{"compound": "Ru₅CuNi₄Co₄", "space_group": "Pm", "method": "DFT-HSE06", "remark": "doubtful: it includes the strain energy of another functional's geometry", "mixing energy relative to Co₂Ni₂Cu₃ and Co₂Ni₂Ru₃ in the R3m structure [meV/atom]": 19.76}